Computed values

Q: What does r²SCAN+rVV10 give for molysite (FeCl₃) (remark: doubtful)?
A: The electron effective mass is 4.05 m_e.